First-principles data

PBEsol on r2SCAN geometries run on TiSi₂ (Cmcm, orthorhombic), migration of the Ge interstitial, lattice constants a < c < b (remark: not checked against measurements) finished: E_m along [001] = 1.37 eV, migration energy in the (010) plane = 1.72 eV, migration energy for three-dimensional diffusion = 1.83 eV, transition-state solution energy of Ge, highest saddle, vs. elemental bulk Ge = 6.02 eV, true interstitial energy above the ground-state configuration on a host lattice site = 1.18 eV, interstitial migration energy E_m along a path that never takes a substitutional site = 1.05 eV
RPBE on r2SCAN geometries run on NbAl3 (I4/mmm), La migration by the vacancy mechanism, on Al's site, paired with a vacancy of Al (remark: not checked against measurements; activation energies built on it missed their lab check) finished: migration energy in the (001) plane = 2.55 eV, upper bound on the 3D migration barrier = 2.94 eV, maximum saddle-point energy of the dopant-moving jumps, with the lowest dopant–vacancy pair as zero = 2.55 eV
DFT-r2SCAN run on diffusion of the Si self-interstitial along the coincidence interface of C54 TiSi2(001) with Ti-terminated TiN(111), matched at 7:19 surface cells, rotated by 4.2°, TiN strained by -3.1% and -3.6%, with a the shortest axis and c the longest (remark: this method missed its lab check; an idealized interface; the host has moments that may be an artifact; not relaxed in its magnetic state; may depend on the cell's width; the interface was relaxed in a higher electronic state) finished: activation energy for migration along [110] = 1.23 eV, in-plane hopping barrier perpendicular to [110] = 1.23 eV, excess migration barrier over bulk for the easiest direction = 1.16 eV, migration barrier in the easiest direction minus the bulk's, plus the segregation energy = -1.21 eV
RPBE on r2SCAN geometries run on Ti₂CN (I4₁/amd, tetragonal), vacancy-assisted Au migration, ordered alloy, substitutional on the Ti site, paired with a Ti vacancy (remark: not checked against measurements; activation energies built on it missed their lab check) finished: E_m along [010] = 2.93 eV, upper bound on the 3D migration barrier = 3.22 eV, maximum saddle-point energy of the dopant-moving jumps, with the lowest dopant–vacancy pair as zero = 1.62 eV
RPBE on r2SCAN geometries run on V₂AlC (P6₃/mmc, hexagonal), migration of the Sb interstitial (remark: not checked against measurements) finished: migration energy in the (001) plane = 1.46 eV, upper bound on the 3D migration barrier = 7.13 eV, transition-state solution energy of Sb, highest saddle, vs. elemental bulk Sb = 5.67 eV, true interstitial energy above the ground-state configuration on a host lattice site = 1.44 eV, interstitial migration energy E_m along a path that never takes a substitutional site = 5.18 eV
DFT-r2SCAN run on diffusion of the interstitial F in bulk CoSi2 (remark: this method missed its lab check; some host atoms leave their sites in the lowest form) finished: migration barrier E_m = 1.57 eV
DFT-PBEsol run on diffusion of the pair of substitutional Cl and a vacancy on Si sites along the (211) twin boundary in C11b WSi2 (remark: not checked against measurements) finished: activation energy for migration along [12̄0] = 2.17 eV, activation energy for migration along [215̄] = 2.17 eV, excess migration barrier over bulk for the easiest direction = 0.81 eV
optB86b-vdW on r2SCAN geometries run on Mo₃Al (Pm3̄n, cubic), vacancy-assisted Ta migration, substitutional on the Mo site, paired with V_Mo (remark: not checked against measurements; an upper bound; activation energies built on it missed their lab check) finished: E_m along [100] = 3.56 eV, upper bound on the 3D migration barrier = 3.58 eV, maximum saddle-point energy of the dopant-moving jumps, with the lowest dopant–vacancy pair as zero = 3.37 eV
RPBE on r2SCAN geometries run on HfC (Fm-3m), Cr migration by the vacancy mechanism, on Hf's site, paired with a vacancy of Hf (remark: not checked against measurements; a lower path may be missing; activation energies built on it missed their lab check) finished: migration energy for three-dimensional diffusion = 4.86 eV, maximum saddle-point energy of the dopant-moving jumps, with the lowest dopant–vacancy pair as zero = 4.45 eV
RPBE on r2SCAN geometries run on NbSi₂ (P6₂22, hexagonal), vacancy-assisted Pt migration, substitutional on the Nb site, paired with V_Nb (remark: not checked against measurements; an upper bound; activation energies built on it missed their lab check) finished: E_m along [001] = 4.65 eV, upper bound on the 3D migration barrier = 4.98 eV, maximum saddle-point energy of the dopant-moving jumps, with the lowest dopant–vacancy pair as zero = 3.60 eV
DFT-PBEsol run on diffusion of the interstitial N along the coincidence interface of Al3Sc(111) with Ti(0001), matched at 1:4 surface cells, rotated by 0°, Ti strained by -1.6% and -1.6% (remark: the same calculation in r2SCAN missed its lab check; an idealized interface; the defect probably lies lower away from the interface) finished: activation energy for migration along [101̄] = 0.74 eV, activation energy for migration along [1̄21̄] = 0.74 eV, excess migration barrier over bulk for the easiest direction = -0.36 eV, migration barrier in the easiest direction minus the bulk's, plus the segregation energy = -2.02 eV
RPBE run on Si_ad on Si-terminated C11b MoSi₂(112), as-cleaved surface cell kept, top atoms shifted to the lowest minimum found (remark: the same calculation in r2SCAN missed its lab check on pure metals' adatoms; may depend on the cell's size; this form of the face wouldn't be stable in equilibrium) finished: energy barrier to migration at right angles to [111̄] = 0.64 eV
RPBE on r2SCAN geometries run on NbN (P6̄m2, hexagonal), migration of the Os interstitial (remark: not checked against measurements) finished: migration energy in the (001) plane = 1.23 eV, migration energy for three-dimensional diffusion = 2.37 eV, transition-state solution energy of Os, highest saddle, vs. elemental bulk Os = 12.50 eV
optB86b-vdW on r2SCAN geometries run on ZrC (Fm-3m), Rh migration by the vacancy mechanism, on Zr's site, paired with a vacancy of Zr (remark: not checked against measurements; a lower path may be missing; activation energies built on it missed their lab check) finished: migration energy for three-dimensional diffusion = 5.64 eV, maximum saddle-point energy of the dopant-moving jumps, with the lowest dopant–vacancy pair as zero = 5.10 eV
DFT-PBEsol run on diffusion of the pair of substitutional Si and a vacancy on Cu sites in bulk θ-CuAl2 (remark: not checked against measurements; a path might leave an antisite behind) finished: migration barrier E_m = 1.03 eV
PBEsol on r2SCAN geometries run on TiB₂ (P6/mmm, hexagonal), vacancy-assisted Ta migration, substitutional on the Ti site, paired with V_Ti (remark: not checked against measurements; activation energies built on it missed their lab check) finished: migration energy in the (001) plane = 7.78 eV, upper bound on the 3D migration barrier = 10.93 eV, maximum saddle-point energy of the dopant-moving jumps, with the lowest dopant–vacancy pair as zero = 7.78 eV
PBEsol on r2SCAN geometries run on NiSi₂ (Fm3̄m, cubic), vacancy-assisted Ca migration, substitutional on the Si site, paired with V_Si (remark: not checked against measurements; activation energies built on it missed their lab check) finished: migration energy for three-dimensional diffusion = 1.91 eV, maximum saddle-point energy of the dopant-moving jumps, with the lowest dopant–vacancy pair as zero = 1.91 eV
PBEsol on r2SCAN geometries run on MoN (Pnma, orthorhombic), migration of the Na interstitial, cell edges ordered b < c < a (remark: not checked against measurements; the perfect host can distort, which makes this less sure) finished: E_m along [010] = 2.08 eV, migration energy for three-dimensional diffusion = 2.25 eV, transition-state solution energy of Na, highest saddle, vs. elemental bulk Na = 10.46 eV, true interstitial energy above the ground-state configuration on a host lattice site = 0.75 eV, interstitial migration energy E_m along a path that never takes a substitutional site = 1.33 eV
RPBE on r2SCAN geometries run on ZrB₂ (P6/mmm, hexagonal), migration of the Mg interstitial (remark: not checked against measurements) finished: migration energy in the (001) plane = 2.57 eV, migration energy for three-dimensional diffusion = 3.15 eV, true interstitial energy above the ground-state configuration on a host lattice site = 2.09 eV, interstitial migration energy E_m along a path that never takes a substitutional site = 0.49 eV
DFT-r2SCAN run on IrSi (Pnma, orthorhombic), Ir vacancy hopping, self-diffusion, directions indexed in the cell with b the shortest and c the longest axis (remark: not checked against measurements; an upper bound; activation energies built on it missed their lab check) finished: migration energy for three-dimensional diffusion = 2.95 eV
optB86b-vdW on r2SCAN geometries run on MoP (P6̄m2, hexagonal), vacancy-assisted Na migration, substitutional on the Mo site, paired with V_Mo (remark: not checked against measurements; a structure wasn't relaxed in its final electronic state; activation energies built on it missed their lab check) finished: migration energy in the (001) plane = 3.88 eV, upper bound on the 3D migration barrier = 5.40 eV, maximum saddle-point energy of the dopant-moving jumps, with the lowest dopant–vacancy pair as zero = 0.84 eV
PBEsol on r2SCAN geometries run on TiTaN2 (I41/amd), Zn migration by the vacancy mechanism, an ordered alloy, on N's site, paired with a vacancy of N (remark: not checked against measurements; activation energies built on it missed their lab check) finished: E_m along [010] = 2.74 eV, upper bound on the 3D migration barrier = 2.75 eV, maximum saddle-point energy of the dopant-moving jumps, with the lowest dopant–vacancy pair as zero = 1.71 eV
PBEsol on r2SCAN geometries run on RuSi (Pm3̄m, cubic), vacancy-assisted Ti migration, substitutional on the Si site, paired with V_Si (remark: not checked against measurements; activation energies built on it missed their lab check) finished: migration energy for three-dimensional diffusion = 3.86 eV, maximum saddle-point energy of the dopant-moving jumps, with the lowest dopant–vacancy pair as zero = 3.86 eV
DFT-r2SCAN run on Ti (P63/mmc), Zn migration by the interstitial mechanism (remark: not checked against measurements; activation energies built on it missed their lab check) finished: migration energy for three-dimensional diffusion = 0.51 eV, interstitial migration energy E_m along a path that never takes a substitutional site = 0.20 eV
DFT-r2SCAN run on V₂N (P3̄1m, trigonal), vacancy-assisted Hf migration, on the V sublattice, in a pair with one V vacancy (remark: not checked against measurements; activation energies built on it missed their lab check) finished: migration energy for three-dimensional diffusion = 2.61 eV, maximum saddle-point energy of the dopant-moving jumps, with the lowest dopant–vacancy pair as zero = 2.08 eV
PBEsol on r2SCAN geometries run on Hf (P6₃/mmc, hexagonal), vacancy-assisted Cd migration, substitutional on the Hf site, paired with V_Hf (remark: not checked against measurements) finished: migration energy in the (001) plane = 0.96 eV, upper bound on the 3D migration barrier = 1.00 eV, maximum saddle-point energy of the dopant-moving jumps, with the lowest dopant–vacancy pair as zero = 0.96 eV, binding energy of the solute–vacancy pair (positive values mean binding) = 0.08 eV
DFT-r2SCAN run on TiC (Fm3̄m, cubic), vacancy-assisted Ga migration, substitutional on the C site, paired with V_C (remark: not checked against measurements; activation energies built on it missed their lab check) finished: migration energy for three-dimensional diffusion = 2.68 eV, maximum saddle-point energy of the dopant-moving jumps, with the lowest dopant–vacancy pair as zero = 1.50 eV
PBEsol on r2SCAN geometries run on IrAl (Pm3̄m, cubic), vacancy-assisted Bi migration, substitutional on the Ir site, paired with V_Ir (remark: not checked against measurements; an upper bound; activation energies built on it missed their lab check) finished: migration energy for three-dimensional diffusion = 4.07 eV, maximum saddle-point energy of the dopant-moving jumps, with the lowest dopant–vacancy pair as zero = 1.39 eV
DFT-HSE06 run on cubic BAs (F-43m), Ge migration by the vacancy mechanism, path: the lowest for long-range travel, on B's site, paired with a vacancy of B, charge -2 (remark: not checked against measurements) finished: diffusion barrier = 3.91 eV, migration volume (positive if pressure raises the barrier) = 2.4 Å3, dE_m/dε for in-plane biaxial strain, (001) plane (ε > 0 in tension, min. over orientations) = -111 meV/%, maximum ∂E_m/∂ε_biax over orientations, (001) plane, tensile strain positive = 69 meV/%, (∂E_m/∂ε)_min over orientations, uniaxial stress along [110], tension positive = -62 meV/%, upper limit over orientations of the slope of hopping barrier versus tensile strain, uniaxial loading along [110] = 55 meV/%
DFT-r2SCAN run on zinc-blende GaAs, vacancy-mediated Zn diffusion on the Ga sublattice, path: the lowest for long-range travel, charge -4 (remark: the pair may not be bound) finished: diffusion barrier = 2.02 eV
DFT-PBEsol run on sinoite (Si₂N₂O), migration of the W interstitial, path: the lowest for long-range travel along one line, charge +2 (remark: a change of spin could lower the barrier; not checked against measurements) finished: diffusion barrier = 1.05 eV, migration volume (positive if pressure raises the barrier) = 7.3 Å3
DFT-PBEsol run on diffusion of the Al self-interstitial along the coincidence interface of NiAl(110) with N-terminated wurtzite AlN(000-1), 8:11 coincidence cell, rotation angle 12.4°, AlN strained by 3.7% and -2.7% (remark: the same calculation in r2SCAN missed its lab check; an idealized interface; the defect's lowest form includes an antisite, and might come apart; a path might leave an antisite behind; may depend on the cell's width) finished: activation energy for migration along [001] = 2.48 eV, excess migration barrier over bulk for the easiest direction = 1.42 eV, migration barrier in the easiest direction minus the bulk's, plus the segregation energy = -3.77 eV